Calculations on the Se vacancy (V_Se) in monoclinic palladium diselenide (space group P2_1/c) (under the most favorable growth conditions for the defect) with r2SCAN+rVV10 with HSE06 band edges yield a formation energy with Fermi level at valence band top (charge +1) of 2.32 eV, a formation energy with Fermi level at valence band top (charge 0) of 1.94 eV, a formation energy with Fermi level at valence band top (charge -1) of 2.68 eV, a formation energy with Fermi level at valence band top (charge -2) of 3.68 eV and a formation energy with Fermi level at valence band top (charge -3) of 5.16 eV.